Computed values

According to r²SCAN+rVV10, a-Ge37Te26Se37 (at.%) (remark: a learned potential made the glass) has a density of 4.820 g/cm³, a Young's modulus of 22.9 GPa, a mean coordination of 2.73, a mean bond length of 2.501 Å and a formation energy of -0.0893 eV/atom.
According to r²SCAN with HSE06's shift, a-(HfO2)0.425(TiO2)0.425(Al2O3)0.149 (remark: a learned potential made the glass) has a calculated Tauc gap of 4.28 eV and a refractive index at 633 nm of 2.125.
At the r²SCAN with HSE06's shift level, a-Ge27Sb26Se28S19 (at.%) (remark: a learned potential made the glass; this method failed a lab check: Tauc gap, between like materials) shows a calculated Tauc gap of 0.824 eV.
According to r²SCAN, a-(SiO2)0.744(B2O3)0.163(BaO)0.093 (remark: a learned potential made the glass) has a static dielectric constant of 4.71.
At the r²SCAN with HSE06's shift level, amorphous As35Ge24Se41 (remark: a learned potential made the glass; this method failed a lab check: Tauc gap, between like materials) shows a calculated Tauc gap of 1.21 eV.
At the r²SCAN level, a-Ge49Se51 (at.%) (remark: a learned potential made the glass) shows a static dielectric constant of 20.3.
According to r²SCAN with HSE06's shift, a-Sb45Te55 (at.%) (remark: a learned potential made the glass) has a refractive index at 1550 nm of 5.075.
At the r²SCAN level, a-B0.63Al0.37O1.018N0.321 (remark: a learned potential made the glass) shows a static dielectric constant of 6.20.